| crystal | symmetry | system | functional | remark | result | experiment |
|---|---|---|---|---|---|---|
| Hg2 O1 Rb4(110) surface | C2/m, No. 12 | 12.3 Å thick layer | DFT (LDA) | doubtful: it includes the strain energy of another functional's geometry | surface energy σ 0.20 J m-2 | - |
| As2 F12 Mn1 | P-1, No. 2 | - | rVV10 | - | isotropic shear modulus μ (Hill approximation) 12.81 GPa; Hill Young's modulus EH 32.00 GPa; maximum local spin moment 4.340 μB; Poisson's ratio (Voigt–Reuss–Hill average) 0.249 | - |
| Pd6Cu2Ge | P-62m | (10-10) surface, 18.8 Å film | r2SCAN+D3(BJ)+SOC | doubtful: it includes the strain energy of another functional's geometry | surface energy σ 1.98 J m-2 | - |
| IrAu5 | P-1 | - | hybrid DFT (HSE06) | - | calculated band gap 0.00 eV | - |
| Au1 C1 Ir1 Sr2 | P4/mmm, No. 123 | Ba_Sr, 1-in-12 replacement | HSE12s | - | electronic density of states near the Fermi level (within about 0.4 eV) 0.312 states/eV per atom | - |
| beta-cristobalite SiO2 | I-42d, No. 122 | Zn_Si, 1-in-8 replacement | r2SCAN+rVV10 | - | total spin moment per cell 2 μB; maximum local spin moment 0.351 μB | - |
| Ge2 Ni1 Pd2 V1(100) surface | P2_1/m, No. 11 | 18.6 Å thick layer | HSEsol | doubtful: it includes the strain energy of another functional's geometry | surface energy σ 1.12 J m-2 | - |
| Sb2 Sn1 Sr2(100) surface | P4/mbm, No. 127 | 12.3 Å thick layer | HSEsol+SOC | doubtful | electronic density of states near the Fermi level (within about 0.2 eV) 0.184 states/eV per atom | - |
| Co2 Ga2 Y1(100) surface | I4/mmm, No. 139 | 4.0 Å thick layer | hybrid DFT (HSE06) | - | electronic density of states near the Fermi level (within about 0.2 eV) 0.503 states/eV per atom; spin polarization ratio near the Fermi energy -10.60 %; maximum local spin moment 1.740 μB | - |
| Mg6 Sr1 Zn4 | P-6m2, No. 187 | Ca_Mg (12-fold site), 1-in-18 replacement | DFT-PBEsol | - | ΔE_sub 0.08 eV | - |
| Co1 Pt1 | I4_1/amd, No. 141 | - | DFT-PBEsol | - | calculated band gap 0.00 eV | Co1 Pt1 (P4/mmm): band gap = 0 eV (metallic, no gap) |
| ordered Zn1.5Cd0.5TaN3 | C2, No. 5 | - | PET-OMAD-S (machine-learned potential) | - | elastic-constant Debye temperature TD 251.2 K | - |
| SrCrF5 | C2/c | neutral F vacancy (site 1 of 3), 28-atom cell | hybrid DFT (HSE06) | doubtful | calculated largest energy gap near the Fermi level 1.796 eV | - |
| Pt2 S3 Se3 V1 | Cm, No. 8 | two-dimensional structure, 2 ML | DFT (LDA) | doubtful: the smearing may have much effect on the result | maximum local spin moment 0.986 μB | - |
| Cu1 Ga2 La1 Pt4 | R-3m, No. 166 | Si_Ga, 1-in-8 replacement | DFT-PBEsol | - | electronic density of states near the Fermi level (within about 0.4 eV) 0.399 states/eV per atom | - |
| Ti2NbCo3 | C2/c | Mn substituting for Nb, 1 in 4 | DFT-PBEsol | - | a-axis length 7.617 Å; b 11.64 Å; c-axis lattice parameter 4.002 Å; average distance from the dopant site to its 12 nearest neighbors 2.621 Å; relative change in mean atomic volume -2.141 % | - |